Simulation summary

With HSE06 on r²SCAN geometries, we obtain for a Ga atom (bonded to 5 O; to 4 O without the defect; 3.93 Å from the defect) at interstitial H (charge -1; as a hydroxyl; nearest metals Zn at 2.4 Å, In at 2.6 Å, In at 2.6 Å, Zn at 2.8 Å and In at 3.2 Å) in amorphous-phase InGaZnO4 (remark: such values missed their lab check; a learned potential made the glass; it may ionize in a larger cell; metals trap two of the electrons, and in HSE06 such forms are almost never as stable as charge +1; includes a lasting rearrangement of the glass; the sign means little, as η is near 1) a ⁷¹Ga NMR quadrupolar coupling parameter C_Q of -17.9 MHz.

With HSE06 on r²SCAN geometries, we obtain for a Ga atom (bonded to 5 O; 2.42 Å from the defect) at interstitial H (charge -1; as a hydroxyl; nearest metals Ga at 2.4 Å, In at 2.6 Å, In at 2.6 Å, Ga at 2.8 Å and In at 2.9 Å) in amorphous In-Ga oxide (In:Ga = 2:1) (remark: such values missed their lab check; a learned potential made the glass; metals trap two of the electrons, and in HSE06 such forms are almost never as stable as charge +1) a ⁷¹Ga NMR quadrupolar coupling parameter C_Q of -5.9 MHz.

With HSE06 on r²SCAN geometries, we obtain for a Ga atom (bonded to 5 O at 1.83 to 1.98 Å) in amorphous Ga2O3 (defect-free, quenched sample 1) (remark: such values missed their lab check; a learned potential made the glass; the sign means little, as η is near 1) a ⁷¹Ga NMR quadrupolar coupling parameter C_Q of -17.5 MHz.

With HSE06 on r²SCAN geometries, we obtain for a Ga atom (bonded to 4 O; 3.17 Å from the defect) at interstitial H (charge -1; as a hydroxyl; nearest metals Zn at 2.5 Å, Zn at 2.5 Å, Zn at 2.5 Å, Zn at 2.6 Å and Zn at 3.1 Å) in a-InGaZnO (In:Ga:Zn = 1:1:4) (remark: such values missed their lab check; a learned potential made the glass; metals trap two of the electrons, and in HSE06 such forms are almost never as stable as charge +1) a ⁷¹Ga NMR quadrupolar coupling parameter C_Q of -7.0 MHz.

With LAK on r²SCAN geometries, we obtain for a Ga atom (bonded to 4 O; 3.50 Å from the defect) at an O vacancy holding two H (charge +2; as one H on metal and a hydroxyl; the missing O was bonded to 2 In and 1 Ga; nearest metals Ga at 1.8 Å, In at 2.2 Å, In at 2.4 Å, Ga at 3.4 Å and Zn at 3.5 Å) in a-InGaZnO (In:Ga:Zn = 3:1:2) (remark: such values missed their lab check; a learned potential made the glass; the sign means little, as η is near 1) a ⁷¹Ga NMR quadrupolar coupling parameter C_Q of 11.1 MHz.

Calculations on a Ga atom (bonded to 4 O; 3.92 Å from the defect) at interstitial H (charge -1; as a hydroxyl; nearest metals In at 2.5 Å, In at 2.6 Å, In at 2.6 Å, Ga at 2.9 Å and In at 3.0 Å) in a-InGaZnO (In:Ga:Zn = 1:2:1) with LAK on r²SCAN geometries (remark: such values missed their lab check; a learned potential made the glass; it may ionize in a larger cell; metals trap two of the electrons, and in HSE06 such forms are almost never as stable as charge +1; includes a lasting rearrangement of the glass) yield a ⁷¹Ga NMR quadrupolar coupling parameter C_Q of -15.8 MHz.

With LAK on r²SCAN geometries, we obtain for a Ga atom (bonded to 4 O; to 5 O without the defect; 2.31 Å from the defect) at an O vacancy (charge +2; the missing O was bonded to 2 In, 1 Ga and 1 Zn; nearest metals Ga at 2.3 Å, In at 2.3 Å, In at 2.5 Å, Zn at 2.7 Å and In at 3.6 Å) in amorphous In-Ga-Zn oxide (In:Ga:Zn = 4:1:1) (remark: such values missed their lab check; a learned potential made the glass; includes a lasting rearrangement of the glass) a ⁷¹Ga NMR quadrupolar coupling parameter C_Q of -8.1 MHz.

Calculations on a Ga atom (bonded to 4 O; 3.62 Å from the defect) at an O vacancy holding one H (charge -1; as H on metal; the missing O was bonded to 1 In and 2 Ga; nearest metals Ga at 1.9 Å, In at 2.0 Å, Ga at 2.4 Å, Ga at 3.4 Å and Ga at 3.6 Å) in amorphous In-Ga oxide (In:Ga = 1:5) with HSE06 on r²SCAN geometries (remark: such values missed their lab check; a learned potential made the glass; metals trap two of the electrons, and in HSE06 such forms are almost never as stable as charge +1; the sign means little, as η is near 1) yield a ⁷¹Ga NMR quadrupolar coupling parameter C_Q of 19.7 MHz.

Calculations on a Ga atom (bonded to 4 O at 1.81 to 1.91 Å) in amorphous In-Ga-O with In:Ga = 1:1 (quenched structure 2, no defects) with r²SCAN (remark: such values missed their lab check; a learned potential made the glass) yield a ⁷¹Ga NMR quadrupolar coupling parameter C_Q of -19.5 MHz and an EFG tensor asymmetry of 0.80.

With r²SCAN, we obtain for a Ga atom (bonded to 5 O; to 4 O without the defect; 3.88 Å from the defect) at interstitial H (charge -1; as a hydroxyl; nearest metals In at 2.4 Å, In at 2.5 Å, In at 2.5 Å, In at 2.6 Å and In at 3.1 Å) in amorphous In-Ga-Zn oxide (In:Ga:Zn = 10:1:1) (remark: such values missed their lab check; a learned potential made the glass; it may ionize in a larger cell; metals trap two of the electrons, and in HSE06 such forms are almost never as stable as charge +1; includes a lasting rearrangement of the glass) a ⁷¹Ga NMR quadrupolar coupling parameter C_Q of 19.3 MHz and an EFG tensor asymmetry of 0.54.

With HSE06 on r²SCAN geometries, we obtain for a Ga atom (bonded to 4 O; 2.14 Å from the defect) at an O vacancy (charge 0; the missing O was bonded to 2 Ga and 1 Zn; nearest metals Ga at 1.4 Å, Zn at 1.8 Å, Ga at 2.1 Å, Ga at 3.3 Å and Zn at 3.3 Å) in amorphous Ga-Zn oxide (Ga:Zn = 1:1) (remark: such values missed their lab check; a learned potential made the glass) a ⁷¹Ga NMR quadrupolar coupling parameter C_Q of 22.6 MHz.

Calculations on a Ga atom (bonded to 4 O; 3.30 Å from the defect) at an O vacancy holding one H (charge -1; as H on metal; the missing O was bonded to 3 Ga; nearest metals Ga at 1.4 Å, In at 2.1 Å, Zn at 2.4 Å, Ga at 3.3 Å and Ga at 3.4 Å) in a-InGaZnO (In:Ga:Zn = 1:3:2) with r²SCAN (remark: such values missed their lab check; a learned potential made the glass; metals trap two of the electrons, and in HSE06 such forms are almost never as stable as charge +1) yield a ⁷¹Ga NMR quadrupolar coupling parameter C_Q of -13.6 MHz and an EFG tensor asymmetry of 0.20.

With HSE06 on r²SCAN geometries, we obtain for a Ga atom (bonded to 4 O at 1.83 to 1.90 Å) (the lower in coupling of 2 such) in a-InGaZnO (In:Ga:Zn = 2:1:1) (quenched structure 7, no defects) (remark: such values missed their lab check; a learned potential made the glass) a ⁷¹Ga NMR quadrupolar coupling parameter C_Q of 19.1 MHz.

Calculations on a Ga atom (bonded to 4 O at 1.82 to 1.87 Å) in amorphous In-Ga-Zn oxide (In:Ga:Zn = 1:1:2) (defect-free, quenched sample 5) with LAK on r²SCAN geometries (remark: such values missed their lab check; a learned potential made the glass; the sign means little, as η is near 1) yield a ⁷¹Ga NMR quadrupolar coupling parameter C_Q of -7.7 MHz.

With HSE06 on r²SCAN geometries, we obtain for a Ga atom (bonded to 5 O; 3.03 Å from the defect) at an O vacancy holding one H (charge -1; as H on metal; the missing O was bonded to 1 In and 2 Ga; nearest metals Ga at 1.4 Å, In at 1.9 Å, Ga at 2.1 Å, In at 3.4 Å and Ga at 3.5 Å) in a-InGaZnO (In:Ga:Zn = 1:4:1) (remark: such values missed their lab check; a learned potential made the glass; metals trap two of the electrons, and in HSE06 such forms are almost never as stable as charge +1) a ⁷¹Ga NMR quadrupolar coupling parameter C_Q of -8.2 MHz.

Calculations on a Ga atom (bonded to 4 O at 1.82 to 1.98 Å) in amorphous In-Ga-O with In:Ga = 3:1 (quenched structure 1, no defects) with LAK on r²SCAN geometries (remark: such values missed their lab check; a learned potential made the glass) yield a ⁷¹Ga NMR quadrupolar coupling parameter C_Q of 21.2 MHz.

With HSE06 on r²SCAN geometries, we obtain for a Ga atom (bonded to 4 O; 3.49 Å from the defect) at an O vacancy (charge +2; the missing O was bonded to 1 Ga and 2 Zn; nearest metals Zn at 2.4 Å, Zn at 2.5 Å, Ga at 2.7 Å, In at 2.9 Å and Ga at 3.4 Å) in a-InGaZnO (In:Ga:Zn = 5:1:3) (remark: such values missed their lab check; a learned potential made the glass) a ⁷¹Ga NMR quadrupolar coupling parameter C_Q of 25.6 MHz.

With LAK on r²SCAN geometries, we obtain for a Ga atom (bonded to 4 O; 3.00 Å from the defect) at an O vacancy holding two H (charge 0; as two H on metals; the missing O was bonded to 1 In and 2 Ga; nearest metals Ga at 1.8 Å, In at 2.1 Å, Ga at 2.5 Å, Zn at 3.3 Å and Ga at 3.4 Å) in amorphous In-Ga-Zn oxide (In:Ga:Zn = 2:3:1) (remark: such values missed their lab check; a learned potential made the glass) a ⁷¹Ga NMR quadrupolar coupling parameter C_Q of -22.2 MHz.

With HSE06 on r²SCAN geometries, we obtain for a Ga atom (bonded to 4 O at 1.83 to 1.89 Å) (the lower in coupling of 2 such) in amorphous In-Ga-O with In:Ga = 1:2 (quenched structure 1, no defects) (remark: such values missed their lab check; a learned potential made the glass) a ⁷¹Ga NMR quadrupolar coupling parameter C_Q of 16.3 MHz.

With r²SCAN, we obtain for a Ga atom (bonded to 4 O at 1.85 to 1.89 Å) in amorphous Ga-Zn-O with Ga:Zn = 5:1 (quenched structure 1, no defects) (remark: such values missed their lab check; a learned potential made the glass) a ⁷¹Ga NMR quadrupolar coupling parameter C_Q of -13.9 MHz and an EFG tensor asymmetry of 0.51.

With r²SCAN, we obtain for a Ga atom (bonded to 5 O; 3.28 Å from the defect) at an O vacancy holding one H (charge +1; as H on metal; the missing O was bonded to 3 In; nearest metals In at 2.1 Å, In at 2.1 Å, In at 2.1 Å, Ga at 3.5 Å and In at 3.8 Å) in a-InGaZnO (In:Ga:Zn = 3:1:1) (remark: such values missed their lab check; a learned potential made the glass) a ⁷¹Ga NMR quadrupolar coupling parameter C_Q of 16.2 MHz and an EFG tensor asymmetry of 0.87.

With HSE06 on r²SCAN geometries, we obtain for a Ga atom (bonded to 4 O; to 5 O without the defect; 2.97 Å from the defect) at interstitial H (charge -1; as H on metal; nearest metals Zn at 1.8 Å, In at 1.8 Å, Zn at 3.0 Å, Ga at 3.0 Å and In at 3.0 Å) in a-InGaZnO (In:Ga:Zn = 2:1:2) (remark: such values missed their lab check; a learned potential made the glass; usually not the lowest form at this charge; includes a lasting rearrangement of the glass) a ⁷¹Ga NMR quadrupolar coupling parameter C_Q of -16.0 MHz.